Computed values

1. potassium manganese iron sulfide (KMn$_{2}$FeS$_{4}$) (P2/c): DFT (r2SCAN) calculated density 2.69 g/cm3, energy above the convex hull of competing phases 60 meV/atom, cohesive energy per atom 3.99 eV/atom
2. zirconium iodide (ZrI$_{3}$) (R32): hybrid DFT (HSE06) calculated direct gap E$_{g}$^dir 1.40 eV
3. H$_{3}$NNaO$_{3}$P (P6$_{3}$): DFT (r2SCAN) magnetic moment 0.00 μB per atom
4. GdAu intermetallic (Immm): DFT (r2SCAN) B$_{0}$ 86 GPa
5. rubidium beryllium phosphide (RbBeP) (P2$_{1}$/m): r2SCAN+rVV10 average volume per atom 25.6 Å³/atom
6. FeVO3 (Pnma): r2SCAN+rVV10 maximum local moment m$_{max}$ 3.46 μB, magnetisation μ$_{0M}$ 0.69 T, magnitude of the spin polarisation P at the Fermi energy 100 %, magnetic energy difference ΔE = E$_{other}$ − E$_{FM}$ (lowest-energy other order) -46 meV per magnetic atom; vs measured: FeVO3 (phase not stated): saturation moment per atom = 0.03 μB (4.2 K, at 11 kG, weak net moment, vibrating coil magnetometer)
7. La$_{3}$Tl intermetallic (Pm-3m): DFT (r2SCAN) shear modulus 22.1 GPa, modulus of elasticity 55 GPa
8. scandium zirconium telluride (ScZrTe$_{2}$) (P6$_{3}$/mmc): DFT (r2SCAN) shear modulus 54 GPa, modulus of elasticity 133 GPa
9. manganese iron carbide (Mn$_{4}$Fe$_{6}$C) (Cmmm): DFT (r2SCAN) B$_{0}$ 154 GPa
10. Fe2PtSn (I4/mmm): DFT (r2SCAN) average volume per atom 15.4 Å³/atom
11. TiP-type AsHf: r2SCAN+rVV10 magnetic moment 0.00 μB per atom
12. NaHfI5 (C2/m): DFT (r2SCAN) calculated density 4.89 g/cm3, cohesive energy per atom 3.10 eV/atom
13. tetragonal Au1 Br6 Lu1 Rb2 (I4/mmm): r2SCAN+rVV10 formation energy per atom -1.58 eV/atom
14. manganese cobalt arsenide (MnCo$_{2}$As) (I-4): DFT (r2SCAN) (remark: the magnetic order is undecided) magnetic moment 0.00 μB per atom
15. bismuth gold sulfide (BiAuS$_{2}$) (P3$_{1}$21): r2SCAN+D4 average volume per atom 24.8 Å³/atom
16. W2Re3Co3B4 (Pm): DFT-PBE calculated density 14.88 g/cm3, energy above the convex hull of competing phases 95 meV/atom, cohesive energy per atom 6.95 eV/atom, electronic density of states at the Fermi level N(E$_{F}$) 0.56 per eV per atom
17. cubic Rb$_{2}$S: r2SCAN+rVV10 shear modulus 8 GPa, modulus of elasticity 20 GPa
18. vanadium oxide (VO) (R3m): r2SCAN+U magnetisation μ$_{0M}$ 0.00 T, magnetic energy difference ΔE = E$_{other}$ − E$_{FM}$ (lowest-energy other order) -389 meV per magnetic atom
19. Li$_{2}$MnO$_{6}$Te (R-3): DFT (r2SCAN) average volume per atom 10.3 Å³/atom
20. Ra2SiS4 (Pnma): r2SCANh calculated band-gap energy 4.26 eV
21. barium hafnium tin oxide (Ba$_{2}$HfSnO$_{6}$) (R-3m): DFT (r2SCAN) magnetic moment 0.00 μB per atom
22. calcium lanthanum gold germanide (CaLaAu$_{2}$Ge$_{2}$) (P-3m1): r2SCAN, fully quasi-harmonic r2SCAN full-QHA average linear CTE at room temperature 12.3 ppm/°C
23. silver chromium sulfide (AgCrS$_{2}$) (R3m): r2SCAN+rVV10 calculated direct gap E$_{g}$^dir 1.72 eV
24. titanium tungsten iron boride (TiWFe$_{2}$B$_{2}$) (P-62m), NM calculation: DFT (r2SCAN) average volume per atom 10.1 Å³/atom